glassy ZrO2, reaction Zr-O + H2 → Zr-H + H-O of one molecule with one Zr-O bond, at one 2.13 Å bond picked as typical, with the attacked Zr bonded to 6 O, and the leaving O to 3 Zr at angles of 110° and 143° to the bond by PBE0-D3(BJ) on r²SCAN+rVV10 geometries (remark: barely checked against measurements; a learned potential made the glass; other bonds change too; probably about 0.2 eV too low, to judge by coupled cluster on molecules; the search is unsure in glasses with a metal; the attacked bond doesn't fully break) => reaction barrier measured from the free molecule and the empty glass 2.12 eV, barrier to reaction from the molecule's energetically most favourable state beside the bond 0.69 eV